Relaxed structures from a DFT study of these cases:
- a regular Ge-Ge bond with added O near the interface of nitrided GeO2 on Ge(001)
- a regular Ge-Ge bond near the interface of nitrided GeO2 on Ge(001)

They can include metastable forms and reference structures, such as a clean host or a free molecule. Learned potentials proposed many of the starting structures, and made any amorphous part.

A periodic cell (Ge125H4N8O57), relaxed in r2SCAN:
194
Lattice="11.3532 0 0 0 11.3532 0 0.4159 -0.037 28.0251" pbc="T T T"
O 5.437 0.126 0.142
O 5.615 5.532 0.17
O 0.262 6.249 0.249
Ge 9.712 3.32 0.816
Ge 6.812 6.723 0.776
Ge 4.46 10.123 0.768
Ge 1.213 0.946 0.87
O 9.233 5.012 0.887
Ge 4.465 4.432 0.984
Ge 1.599 7.132 1.048
Ge 10.675 10.614 0.953
Ge 7.722 1.886 1.113
Ge 5.811 8.566 2.08
Ge 0.239 2.737 2.223
Ge 8.808 0.071 2.31
Ge 5.855 2.874 2.301
Ge 8.47 5.797 2.299
Ge 0.222 8.733 2.252
Ge 2.949 11.314 2.271
Ge 2.987 5.7 2.415
Ge 4.417 1.403 3.635
Ge 10.105 7.184 3.566
Ge 7.326 9.901 3.561
Ge 1.563 4.215 3.687
Ge 4.461 7.184 3.683
Ge 10.172 1.448 3.796
Ge 7.246 4.266 3.778
Ge 1.632 9.95 3.811
Ge 0.136 5.699 5.025
Ge 5.881 11.322 5.009
Ge 3.004 2.81 5.097
Ge 5.856 5.746 5.128
Ge 8.702 8.529 5.07
Ge 0.208 0.024 5.19
Ge 8.713 2.861 5.153
Ge 3.053 8.521 5.165
Ge 7.274 1.393 6.486
Ge 4.417 4.276 6.493
Ge 10.111 4.312 6.531
Ge 1.594 7.061 6.494
Ge 7.288 7.144 6.534
Ge 10.114 9.938 6.531
Ge 4.482 9.958 6.525
Ge 1.612 1.436 6.583
Ge 3.046 -0.001 7.944
Ge 8.692 0.006 7.939
Ge 5.848 2.833 7.884
Ge 3.005 5.665 7.945
Ge 8.699 5.719 7.937
Ge 0.188 8.495 7.91
Ge 0.175 2.877 7.954
Ge 5.866 8.537 7.965
Ge 4.447 1.425 9.338
Ge 7.261 4.274 9.296
Ge 1.628 9.895 9.335
Ge 10.101 1.441 9.374
Ge 1.6 4.258 9.385
Ge 4.43 7.095 9.375
Ge 10.13 7.112 9.356
Ge 7.294 9.948 9.37
Ge 0.198 11.312 10.727
Ge 5.86 0.015 10.75
Ge 3.027 2.813 10.767
Ge 8.652 2.902 10.755
Ge 0.189 5.702 10.773
Ge 5.866 5.654 10.765
Ge 3.02 8.504 10.825
Ge 8.709 8.518 10.767
Ge 1.628 1.342 12.155
Ge 7.207 1.489 12.155
Ge 4.447 4.221 12.183
Ge 10.077 4.335 12.171
Ge 7.299 7.087 12.177
Ge 4.495 9.94 12.204
Ge 10.142 9.909 12.177
Ge 1.587 7.068 12.252
Ge 8.683 0.069 13.436
Ge 11.48 2.793 13.418
Ge 3.09 -0.016 13.642
Ge 3.046 5.6 13.605
Ge 5.914 8.491 13.614
Ge 5.779 2.809 13.697
Ge 8.703 5.763 13.686
Ge 11.487 8.464 13.682
Ge 10.057 1.459 14.869
Ge 1.532 4.094 14.857
Ge 7.367 10.031 14.904
Ge 7.291 4.239 14.996
Ge 4.477 7.047 15.004
Ge 1.653 9.889 14.986
Ge 4.393 1.373 15.245
Ge 10.007 7.203 15.29
Ge 11.573 0.083 16.155
Ge 0.349 5.687 16.244
Ge 2.767 8.134 16.343
Ge 8.732 2.865 16.352
Ge 6.032 5.777 16.408
Ge 2.532 2.545 16.509
Ge 9.066 9.259 16.499
Ge 5.986 11.272 16.493
O 1.701 6.758 16.564
O 7.252 7 16.902
N 1.229 1.326 17.191
H 9.662 3.712 17.213
N 10.467 10.309 17.184
O 4.952 10.182 17.455
Ge 7.244 1.584 17.781
O 11.543 4.762 17.783
N 2.968 3.621 18.001
O 5.415 5.235 17.98
O 5.699 2.443 18.07
O 3.174 8.236 18.053
N 8.083 9.375 18.092
Ge 7.329 7.765 18.497
Ge 4.702 3.765 18.607
Ge 4.552 9.03 18.716
Ge 1.545 0.648 18.845
Ge 11.105 9.617 18.786
O 1.382 10.249 18.812
Ge 1.563 4.452 18.852
O 11.222 7.875 18.87
O 5.732 7.835 19.159
O 3.201 0.964 19.289
N 8.197 1.114 19.33
O 8.381 6.838 19.497
Ge 8.424 10.604 19.475
O 1.899 5.992 19.601
O 8.549 4.004 19.798
O 0.4 0.951 20.124
O 10.023 10.169 20.063
O 1 3.571 20.243
Ge 0.496 6.874 20.175
O 4.14 9.706 20.261
O 4.805 3.781 20.358
O 7.157 10.055 20.532
Ge 3.904 0.017 20.591
Ge 8.451 2.437 20.638
Ge 8.872 5.567 20.554
O 10.584 5.827 20.812
O 5.399 0.862 20.852
Ge 11.629 2.321 21.186
Ge 5.389 2.52 21.433
O 1.138 7.864 21.45
O 9.927 2.394 21.605
O 7.101 2.68 21.777
O 2.874 0.09 21.985
O 8.011 5.621 22.083
Ge 7.208 9.896 22.266
O 8.175 8.44 22.468
O 1.215 2.243 22.677
O 4.202 2.567 22.746
H 5.819 9.905 22.853
O 8.217 11.205 22.891
Ge 2.788 1.526 22.986
O 5.743 7.228 23.016
Ge 7.483 6.966 23.066
Ge 1.514 7.44 23.096
O 1.635 5.661 23.278
O 3.088 8.1 23.511
O 11.55 8.284 23.907
Ge 4.492 7.316 24.224
Ge 8.492 -0.017 24.613
O 2.963 0.885 24.596
O 4.172 5.644 24.651
O 7.915 6.849 24.726
Ge 2.496 5.155 24.756
O 9.238 1.546 24.865
O 9.365 9.89 25.125
Ge 11.043 9.37 25.177
O 0.439 10.966 25.224
O 2.566 3.484 25.272
O 6.87 11.263 25.354
H 7.084 4.079 25.64
O 4.941 8.225 25.661
Ge 2.033 0.018 25.802
N 8.083 4.193 25.771
O 1.775 6.337 25.819
O 10.347 5.776 25.886
Ge 8.602 5.899 26.005
O 5.056 2.001 26.137
O 2.61 9.758 26.129
Ge 8.921 2.646 26.206
Ge 3.429 2.574 26.56
Ge 11.627 6.664 26.636
O 11.271 8.389 26.625
Ge 6.33 0.912 26.698
Ge 3.908 8.883 26.933
O 10.408 2.958 27.096
N 2.286 1.228 27.151
N 7.812 1.716 27.321
O 8.175 6.97 27.34
H 10.509 10.332 27.6
O 3.199 7.553 27.838
O 3.686 3.729 27.859

A periodic cell (Ge125H4N8O57, charge +2), relaxed in HSE06:
194
Lattice="11.3532 0 0 0 11.3532 0 0.4159 -0.037 28.0251" pbc="T T T"
O 5.631 5.49 0.115
O 10.91 5.802 0.181
O 5.802 0.219 0.264
Ge 10.466 4.087 0.528
Ge 6.904 6.592 0.705
Ge 1.267 0.938 0.835
Ge 4.667 10.191 0.824
Ge 10.701 10.631 0.884
Ge 4.516 4.402 0.965
Ge 7.214 1.41 1.116
Ge 1.841 7.256 1.054
O 8.897 4.202 1.303
Ge 5.957 8.506 2.039
Ge 0.123 8.658 2.13
Ge 0.372 2.793 2.16
Ge 3 11.303 2.243
Ge 8.87 0.069 2.302
Ge 5.776 2.864 2.402
Ge 8.383 5.581 2.351
Ge 3.068 5.671 2.411
Ge 10.07 7.059 3.495
Ge 7.367 9.893 3.567
Ge 4.364 1.38 3.712
Ge 10.147 1.599 3.687
Ge 1.626 4.217 3.707
Ge 4.501 7.232 3.662
Ge 1.62 9.884 3.699
Ge 7.14 4.237 3.904
Ge 0.18 0.047 5.038
Ge 0.148 5.677 5.006
Ge 8.727 8.48 5.033
Ge 5.886 11.301 5.014
Ge 3.039 8.523 5.133
Ge 2.998 2.808 5.16
Ge 8.692 2.871 5.181
Ge 5.772 5.753 5.182
Ge 1.565 1.398 6.549
Ge 7.273 1.371 6.492
Ge 10.116 4.31 6.531
Ge 1.592 7.055 6.472
Ge 7.283 7.137 6.522
Ge 4.469 9.946 6.514
Ge 10.129 9.945 6.455
Ge 4.386 4.272 6.554
Ge 3.026 -0.008 7.92
Ge 0.155 2.847 7.944
Ge 5.854 2.827 7.89
Ge 8.695 5.718 7.928
Ge 0.193 8.512 7.869
Ge 8.699 11.331 7.914
Ge 2.968 5.665 7.967
Ge 5.855 8.525 7.954
Ge 4.429 1.422 9.319
Ge 7.263 4.271 9.295
Ge 10.127 7.128 9.326
Ge 1.622 9.89 9.323
Ge 10.083 1.424 9.368
Ge 1.572 4.241 9.383
Ge 4.418 7.089 9.372
Ge 7.286 9.94 9.352
Ge 5.849 0.013 10.727
Ge 8.701 8.515 10.749
Ge 0.189 11.306 10.715
Ge 3.015 2.808 10.754
Ge 8.643 2.893 10.752
Ge 5.857 5.648 10.755
Ge 0.166 5.701 10.753
Ge 3.012 8.504 10.817
Ge 1.617 1.34 12.141
Ge 7.189 1.485 12.146
Ge 4.438 4.213 12.169
Ge 10.061 4.336 12.163
Ge 1.573 7.062 12.234
Ge 7.292 7.085 12.16
Ge 4.489 9.943 12.189
Ge 10.132 9.906 12.164
Ge 8.672 0.066 13.421
Ge 11.471 2.793 13.403
Ge 3.083 -0.009 13.621
Ge 3.035 5.595 13.584
Ge 5.909 8.494 13.594
Ge 5.764 2.806 13.69
Ge 8.686 5.761 13.674
Ge 11.474 8.46 13.664
Ge 1.52 4.099 14.843
Ge 10.049 1.454 14.854
Ge 7.352 10.035 14.894
Ge 7.279 4.238 14.986
Ge 4.473 7.044 14.969
Ge 1.65 9.889 14.956
Ge 4.372 1.378 15.239
Ge 9.984 7.208 15.271
Ge 11.568 0.072 16.137
Ge 0.338 5.703 16.215
Ge 8.725 2.862 16.336
Ge 2.768 8.139 16.305
Ge 6.017 5.783 16.39
Ge 2.507 2.549 16.502
O 1.67 6.796 16.505
Ge 9.051 9.264 16.492
Ge 5.966 11.272 16.482
O 7.225 7.009 16.89
N 1.233 1.305 17.165
H 9.657 3.709 17.196
N 10.474 10.281 17.153
O 4.971 10.171 17.456
O 11.537 4.787 17.747
Ge 7.225 1.588 17.76
O 5.348 5.242 17.933
O 5.694 2.473 18.022
N 2.933 3.603 18.013
O 3.191 8.219 18.007
N 8.087 9.377 18.098
Ge 7.325 7.767 18.479
Ge 4.678 3.767 18.581
Ge 4.545 9.015 18.697
Ge 1.561 0.628 18.81
Ge 1.527 4.455 18.838
Ge 11.108 9.615 18.76
O 1.382 10.238 18.765
O 11.209 7.882 18.915
O 5.745 7.856 19.164
O 3.207 0.936 19.27
N 8.171 1.113 19.307
O 8.364 6.821 19.469
Ge 8.436 10.614 19.464
O 1.852 5.979 19.622
O 8.563 4.001 19.81
O 10.046 10.213 20.022
O 0.458 0.939 20.114
O 0.856 3.606 20.197
Ge 0.465 6.868 20.204
O 4.132 9.693 20.236
O 4.814 3.764 20.328
Ge 8.846 5.572 20.543
Ge 3.909 -0.001 20.569
Ge 8.451 2.425 20.613
O 7.26 10.073 20.622
O 5.393 0.852 20.827
O 10.532 5.879 20.874
Ge 11.616 2.307 21.151
Ge 5.394 2.506 21.397
O 1.131 7.825 21.501
O 9.919 2.325 21.577
O 7.102 2.65 21.753
O 2.903 0.08 21.98
O 7.912 5.647 22.033
Ge 7.311 9.941 22.344
O 1.235 2.257 22.621
O 8.163 8.429 22.622
O 4.218 2.549 22.721
Ge 2.793 1.531 22.937
O 5.61 7.299 22.906
H 5.929 10.04 22.943
Ge 7.334 6.963 23
O 8.392 11.172 23.018
Ge 1.499 7.476 23.143
O 1.622 5.745 23.527
O 3.023 8.182 23.629
O 11.546 8.264 24.004
Ge 4.488 7.434 24.222
O 2.917 0.92 24.572
O 7.495 6.666 24.702
Ge 8.636 11.281 24.728
Ge 2.534 5.23 24.939
O 4.162 5.833 24.852
O 9.425 1.427 25.133
O 2.693 3.526 25.276
H 7.212 3.897 25.348
Ge 11.071 9.289 25.309
O 9.399 9.808 25.312
O 0.456 10.88 25.321
O 6.988 11.269 25.433
O 10.246 5.914 25.483
N 8.172 4.086 25.604
O 5.034 8.408 25.588
Ge 2.044 0.038 25.784
Ge 8.518 5.828 25.796
O 5.028 1.872 26.161
O 2.685 9.834 26.234
Ge 9.046 2.682 26.304
O 1.721 6.06 26.259
Ge 3.435 2.564 26.555
Ge 11.424 6.506 26.592
Ge 6.437 1.007 26.651
O 11.324 8.253 26.733
Ge 4.1 9.074 26.901
N 2.265 1.259 27.122
O 10.55 3.158 27.062
O 8.343 6.723 27.305
N 7.817 1.9 27.404
H 10.483 10.39 27.546
O 3.736 3.66 27.885
O 3.459 7.772 27.957

A periodic cell (Ge125H4N8O57, charge +2), relaxed in HSE06:
194
Lattice="11.3532 0 0 0 11.3532 0 0.4159 -0.037 28.0251" pbc="T T T"
O 5.6 5.52 0.149
O 0.029 5.89 0.115
O 5.747 0.149 0.205
Ge 10.614 4.158 0.526
Ge 1.245 0.927 0.821
Ge 6.851 6.643 0.757
Ge 4.58 10.137 0.81
Ge 4.459 4.413 0.946
Ge 10.675 10.608 0.888
Ge 1.534 7.037 1.036
Ge 7.139 1.326 1.118
O 9.027 4.529 1.125
Ge 5.888 8.52 2.078
Ge 0.383 2.773 2.199
Ge 0.097 8.653 2.176
Ge 2.97 11.303 2.249
Ge 8.834 0.037 2.306
Ge 5.73 2.852 2.368
Ge 2.994 5.659 2.405
Ge 8.394 5.67 2.362
Ge 10.039 7.115 3.564
Ge 7.329 9.883 3.594
Ge 4.335 1.382 3.718
Ge 10.107 1.584 3.687
Ge 4.436 7.205 3.658
Ge 1.591 9.884 3.709
Ge 1.617 4.204 3.755
Ge 7.153 4.22 3.839
Ge 0.162 0.046 5.045
Ge 0.12 5.679 5.026
Ge 5.857 11.306 5.025
Ge 5.766 5.732 5.138
Ge 3.01 8.52 5.141
Ge 8.68 8.493 5.087
Ge 2.983 2.794 5.195
Ge 8.664 2.867 5.18
Ge 7.248 1.374 6.502
Ge 10.087 4.308 6.538
Ge 1.568 7.058 6.489
Ge 7.238 7.118 6.531
Ge 4.442 9.943 6.52
Ge 10.104 9.959 6.476
Ge 1.535 1.393 6.569
Ge 4.387 4.276 6.552
Ge 8.678 -0.009 7.931
Ge 5.838 2.832 7.903
Ge 8.668 5.716 7.937
Ge 0.17 8.517 7.883
Ge 3.002 11.34 7.933
Ge 0.13 2.852 7.957
Ge 2.961 5.669 7.968
Ge 5.826 8.521 7.963
Ge 4.41 1.423 9.325
Ge 7.245 4.272 9.312
Ge 10.104 7.129 9.333
Ge 1.602 9.889 9.34
Ge 10.063 1.432 9.386
Ge 1.559 4.246 9.384
Ge 4.397 7.092 9.388
Ge 7.266 9.939 9.355
Ge 5.833 0.016 10.733
Ge 0.173 11.311 10.728
Ge 2.999 2.814 10.761
Ge 8.628 2.901 10.77
Ge 5.841 5.654 10.769
Ge 11.508 5.709 10.757
Ge 2.993 8.507 10.834
Ge 8.683 8.519 10.757
Ge 1.605 1.346 12.15
Ge 7.173 1.488 12.155
Ge 4.421 4.219 12.18
Ge 10.052 4.346 12.172
Ge 1.558 7.066 12.248
Ge 7.278 7.091 12.172
Ge 4.475 9.948 12.199
Ge 10.116 9.908 12.173
Ge 8.661 0.072 13.43
Ge 11.462 2.803 13.41
Ge 3.073 -0.001 13.632
Ge 3.024 5.602 13.6
Ge 5.898 8.503 13.603
Ge 5.752 2.813 13.698
Ge 8.679 5.771 13.685
Ge 11.46 8.465 13.676
Ge 10.04 1.464 14.857
Ge 1.508 4.106 14.856
Ge 7.342 10.043 14.904
Ge 7.27 4.246 14.992
Ge 4.467 7.054 14.983
Ge 1.637 9.896 14.964
Ge 4.364 1.387 15.248
Ge 9.975 7.217 15.289
Ge 11.561 0.088 16.142
Ge 0.328 5.707 16.235
Ge 8.719 2.871 16.34
Ge 2.757 8.146 16.313
Ge 6.018 5.795 16.401
Ge 2.503 2.56 16.511
O 1.671 6.792 16.508
Ge 9.042 9.277 16.501
Ge 5.96 11.284 16.49
O 7.237 7.009 16.91
N 1.228 1.317 17.173
H 9.653 3.719 17.2
N 10.462 10.302 17.158
O 4.96 10.183 17.458
Ge 7.225 1.598 17.77
O 11.537 4.793 17.771
O 5.351 5.251 17.943
O 5.693 2.48 18.031
N 2.936 3.615 18.018
O 3.175 8.236 18.016
N 8.08 9.391 18.109
Ge 7.321 7.78 18.495
Ge 4.68 3.777 18.588
Ge 4.536 9.026 18.699
Ge 1.558 0.643 18.819
Ge 11.103 9.632 18.758
O 1.376 10.253 18.774
Ge 1.537 4.469 18.853
O 11.198 7.896 18.888
O 5.733 7.865 19.16
O 3.205 0.948 19.278
N 8.174 1.129 19.318
O 8.35 6.855 19.513
Ge 8.436 10.628 19.474
O 1.859 6.005 19.617
O 8.553 4.027 19.826
O 10.047 10.224 20.028
O 0.451 0.963 20.117
O 0.911 3.621 20.234
Ge 0.465 6.893 20.179
O 4.134 9.706 20.241
O 4.819 3.778 20.335
Ge 3.912 0.011 20.573
Ge 8.455 2.445 20.622
Ge 8.852 5.593 20.562
O 7.273 10.087 20.644
O 5.394 0.867 20.835
O 10.547 5.888 20.854
Ge 11.628 2.325 21.166
Ge 5.399 2.521 21.404
O 1.105 7.88 21.471
O 9.929 2.362 21.583
O 7.106 2.664 21.762
O 2.905 0.086 21.985
O 7.963 5.678 22.078
Ge 7.369 9.975 22.368
O 1.238 2.249 22.645
O 8.242 8.473 22.647
O 4.215 2.567 22.722
Ge 2.804 1.533 22.946
Ge 7.419 7.008 23.049
O 5.702 7.384 22.964
H 6 10.078 22.993
O 8.455 11.229 23.001
Ge 1.524 7.439 23.08
O 1.665 5.677 23.308
O 3.048 8.131 23.582
O 11.572 8.142 24.041
Ge 4.501 7.381 24.211
O 2.975 0.91 24.577
O 4.216 5.703 24.634
Ge 8.685 -0.008 24.714
Ge 2.571 5.153 24.726
O 7.616 6.719 24.745
O 9.454 1.49 25.171
O 2.651 3.484 25.219
Ge 11.103 9.311 25.238
O 0.501 10.891 25.188
O 9.44 9.852 25.271
O 7.019 11.3 25.38
H 7.168 3.941 25.622
O 10.279 5.821 25.658
O 4.928 8.236 25.694
Ge 2.064 0.025 25.762
N 8.151 4.125 25.774
Ge 8.536 5.864 25.914
O 1.811 6.173 25.934
O 5.053 1.908 26.159
O 2.652 9.806 26.206
Ge 9.069 2.707 26.39
Ge 3.43 2.556 26.514
Ge 11.581 6.585 26.464
Ge 6.439 0.99 26.625
O 11.353 8.301 26.69
Ge 3.931 8.903 26.967
N 2.269 1.244 27.107
O 10.608 3.166 27.117
N 7.827 1.842 27.426
O 8.297 6.827 27.366
H 10.478 10.375 27.537
O 3.706 3.698 27.815
O 3.129 7.635 27.918

A periodic cell (Ge125H4N8O57, charge +1, net moment 1 μB), relaxed in HSE06:
194
Lattice="11.3532 0 0 0 11.3532 0 0.4159 -0.037 28.0251" pbc="T T T"
O 5.523 0.048 0.095
O 0.077 5.892 0.108
O 5.574 5.544 0.17
Ge 10.586 4.149 0.512
Ge 1.25 0.924 0.825
Ge 6.811 6.685 0.776
Ge 4.5 10.1 0.753
Ge 10.671 10.619 0.91
Ge 4.451 4.414 0.967
O 9.024 4.708 1.012
Ge 1.485 6.996 1.052
Ge 7.693 1.916 1.21
Ge 5.838 8.554 2.075
Ge 0.355 2.762 2.203
Ge 0.096 8.658 2.193
Ge 2.957 11.272 2.249
Ge 8.828 0.082 2.297
Ge 5.773 2.845 2.327
Ge 2.984 5.66 2.423
Ge 8.379 5.711 2.36
Ge 10.032 7.128 3.578
Ge 7.327 9.902 3.56
Ge 4.362 1.37 3.668
Ge 10.137 1.535 3.728
Ge 4.436 7.207 3.665
Ge 1.586 9.885 3.732
Ge 1.606 4.195 3.753
Ge 7.139 4.233 3.83
Ge 0.116 5.677 5.029
Ge 5.867 11.308 5.009
Ge 0.191 0.042 5.095
Ge 5.784 5.751 5.148
Ge 3.014 8.519 5.149
Ge 8.666 8.513 5.081
Ge 3.004 2.78 5.163
Ge 8.67 2.87 5.157
Ge 7.254 1.38 6.489
Ge 4.392 4.276 6.534
Ge 10.083 4.302 6.535
Ge 1.569 7.057 6.489
Ge 7.246 7.135 6.542
Ge 4.453 9.95 6.516
Ge 10.102 9.957 6.486
Ge 1.572 1.399 6.582
Ge 8.677 -0.003 7.929
Ge 5.841 2.833 7.893
Ge 8.672 5.716 7.937
Ge 0.169 8.512 7.887
Ge 3.023 11.34 7.944
Ge 0.14 2.854 7.951
Ge 2.967 5.663 7.96
Ge 5.83 8.532 7.969
Ge 4.425 1.425 9.331
Ge 7.247 4.271 9.307
Ge 10.108 7.124 9.338
Ge 1.607 9.889 9.337
Ge 10.071 1.433 9.38
Ge 1.564 4.247 9.383
Ge 4.4 7.092 9.383
Ge 7.27 9.946 9.361
Ge 5.842 0.019 10.743
Ge 0.178 11.31 10.725
Ge 3.005 2.813 10.76
Ge 8.632 2.9 10.766
Ge 0.16 5.706 10.761
Ge 5.844 5.654 10.767
Ge 2.996 8.504 10.832
Ge 8.687 8.52 10.758
Ge 1.609 1.345 12.149
Ge 7.182 1.49 12.161
Ge 4.425 4.218 12.18
Ge 10.055 4.344 12.172
Ge 7.281 7.09 12.171
Ge 4.477 9.947 12.199
Ge 10.121 9.908 12.173
Ge 1.562 7.065 12.25
Ge 8.667 0.07 13.433
Ge 11.466 2.801 13.411
Ge 3.075 -0.003 13.633
Ge 3.028 5.6 13.601
Ge 5.9 8.501 13.605
Ge 5.756 2.814 13.7
Ge 8.682 5.77 13.686
Ge 11.463 8.464 13.678
Ge 10.045 1.461 14.861
Ge 1.513 4.103 14.857
Ge 7.347 10.04 14.905
Ge 7.273 4.246 14.994
Ge 4.469 7.052 14.985
Ge 1.639 9.895 14.967
Ge 4.367 1.385 15.248
Ge 9.979 7.214 15.291
Ge 11.563 0.085 16.147
Ge 0.332 5.702 16.237
Ge 8.722 2.869 16.343
Ge 2.758 8.144 16.316
Ge 6.021 5.794 16.403
Ge 2.506 2.557 16.515
O 1.67 6.792 16.521
Ge 9.043 9.273 16.506
Ge 5.965 11.284 16.489
O 7.238 7.009 16.913
N 1.227 1.316 17.18
H 9.653 3.717 17.203
N 10.462 10.3 17.162
O 4.969 10.177 17.456
Ge 7.23 1.595 17.773
O 11.541 4.781 17.772
O 5.354 5.249 17.946
O 5.697 2.479 18.029
N 2.941 3.615 18.02
O 3.175 8.24 18.018
N 8.082 9.387 18.116
Ge 7.321 7.777 18.499
Ge 4.685 3.775 18.591
Ge 4.539 9.027 18.7
Ge 1.558 0.64 18.824
Ge 11.099 9.629 18.764
O 1.373 10.25 18.779
Ge 1.54 4.465 18.857
O 11.193 7.893 18.89
O 5.731 7.86 19.16
O 3.21 0.94 19.267
N 8.178 1.126 19.322
O 8.347 6.845 19.513
Ge 8.431 10.624 19.484
O 1.856 6.005 19.613
O 8.546 4.02 19.826
O 10.045 10.223 20.034
O 0.455 0.96 20.126
O 0.935 3.608 20.241
Ge 0.46 6.887 20.182
O 4.139 9.709 20.24
O 4.829 3.779 20.337
Ge 3.916 0.015 20.573
Ge 8.458 2.441 20.628
Ge 8.846 5.585 20.568
O 7.259 10.088 20.645
O 5.396 0.873 20.83
O 10.546 5.867 20.84
Ge 11.638 2.321 21.179
Ge 5.402 2.522 21.413
O 1.087 7.869 21.476
O 9.936 2.368 21.582
O 7.11 2.662 21.767
O 2.9 0.092 21.973
O 7.964 5.669 22.084
Ge 7.36 9.967 22.373
O 8.234 8.46 22.615
O 1.245 2.244 22.658
O 4.212 2.568 22.72
Ge 2.812 1.523 22.964
O 5.701 7.359 22.969
H 5.988 10.052 22.994
O 8.435 11.225 22.995
Ge 7.419 7.001 23.059
Ge 1.51 7.416 23.087
O 1.648 5.645 23.272
O 3.048 8.097 23.551
O 11.57 8.154 24.035
Ge 4.485 7.336 24.207
O 3.013 0.873 24.573
O 4.197 5.649 24.581
Ge 8.663 0.021 24.714
Ge 2.55 5.104 24.695
O 7.64 6.75 24.751
O 9.461 1.532 25.084
O 2.654 3.449 25.23
Ge 11.107 9.332 25.235
O 0.513 10.911 25.194
O 9.447 9.88 25.25
O 7.026 -0.002 25.397
H 7.134 3.958 25.677
O 10.258 5.831 25.709
O 4.885 8.153 25.71
Ge 2.089 0.01 25.772
N 8.122 4.15 25.782
O 1.782 6.161 25.858
Ge 8.514 5.885 25.952
O 5.13 2.001 26.192
O 2.643 9.765 26.154
Ge 9.057 2.71 26.333
Ge 3.484 2.552 26.538
Ge 11.59 6.596 26.465
Ge 6.441 0.954 26.739
O 11.354 8.311 26.681
Ge 3.862 8.819 26.973
N 2.319 1.223 27.117
O 10.595 3.179 27.086
N 7.898 1.8 27.416
O 8.231 6.883 27.369
H 10.49 10.357 27.556
O 3.679 3.712 27.841
O 2.996 7.537 27.836
